Simulation summary

Compound, Symmetry, Case, Method, Result
Fe5Al3B2, P4/mbm, "neutral Al monovacancy (15-fold site), simulation box of 40 atoms", PBEsol, density of states within about 0.4 eV of the Fermi level 0.886 states/eV per atom; spin polarisation near the Fermi level -54.32 %; largest spin moment on one atom 1.293 μB
MAX-phase V2GaC, -, -, vdW-DF-cx, density of states within about 0.4 eV of the Fermi level 0.569 states/eV per atom